We ran r2SCAN with independent particles and r2SCAN's gap on Na4SbH (space group Cmc21, orthorhombic) and found that its high-frequency dielectric constant ε∞ in the independent-particle approximation is 6.58 and its polarization-dependent absorption edge shift is 0.12 eV.

When Co3Zr3Sb4 (space group Fdd2, orthorhombic) is calculated with r2SCAN meta-GGA, the crystallographic density Dx is 8.20 g cm⁻³, the cohesive energy Ec is 4.65 eV per atom and the density of states at the Fermi energy is 0.312 per eV per atom.

We ran anisotropic Eliashberg theory in PBEsol on In2La2Te (space group P63/mmc, hexagonal) and found that its superconducting transition temperature from anisotropic Eliashberg theory is 0.0 K.

When Ho2TcAl (space group Fm-3m) is calculated with r2SCAN meta-GGA, the cell volume per atom is 21.2 Å³ per atom.

When CaNbO4H (space group Cm, monoclinic) is calculated with r2SCAN meta-GGA, the net spin moment is 0.00 μB/atom.

We ran r2SCAN meta-GGA on LiCeCo2P2 (space group P-3m1) (remark: the magnetic order is undecided) and found that its maximum local magnetic moment is 0.53 μB, its net magnetization is 0.00 T, its absolute spin polarisation at the Fermi level is 0.0 % and its FM stabilisation energy against the most favourable competing order is -3 meV per magnetic atom.

When Pd3B (space group Pnma, orthorhombic) is calculated with r2SCAN meta-GGA, the vF is 5.21 10⁵ m/s.

When Cd4KP3 (space group R-3m, rhombohedral) is calculated with HSE06 hybrid DFT, the calculated min. direct gap is 0.61 eV, the crystallographic density Dx is 4.88 g cm⁻³ and the decomposition energy (negative if stable) is -36 meV atom⁻¹.

When antifluorite Na2S (space group Fm-3m) is calculated with HSE06 hybrid DFT, the calculated min. direct gap is 3.57 eV.

When Al2Ga3Sc (space group P-3m1, trigonal) is calculated with r2SCAN meta-GGA, the E_form is -0.33 eV per atom.

When RuFeSi (space group P-3m1, trigonal) is calculated with DFT (PBE), the cell volume per atom is 12.2 Å³ per atom.

When BaSb2Se4 (space group P21/c, monoclinic) is calculated with r2SCAN+rVV10, the net spin moment is 0.00 μB/atom.

When Tl6Ba (space group R-3, rhombohedral) is calculated with r2SCAN meta-GGA, the E_form is -0.17 eV per atom.

When LiAsTe2 (space group Cc) is calculated with r2SCAN meta-GGA, the CBM effective mass is 0.33 mₑ.

We ran r2SCAN meta-GGA on SrGeOSe2 (space group P212121, orthorhombic) and found that its off-diagonal share of κ_lat at 300 K with the r2SCAN meta-GGA is 14 %, its ratio of largest to smallest principal lattice thermal conductivity at 300 K from the phonon Boltzmann equation at the r²SCAN level is 1.77, its smallest principal value of the lattice thermal conductivity tensor at 300 K from the Boltzmann transport equation with r²SCAN is 0.84 W m⁻¹ K⁻¹, its mean relative phonon linewidth at 300 K (r2SCAN) is 2.4 %, its largest principal value of the r2SCAN BTE lattice thermal conductivity tensor at 300 K is 1.49 W m⁻¹ K⁻¹ and its Λ50 at 300 K (phonon BTE, r2SCAN) is 10.9 nm.

We ran HSE06 hybrid DFT on ZnLa2BaO5 (space group I4/mcm, tetragonal) and found that its calculated min. direct gap is 4.93 eV.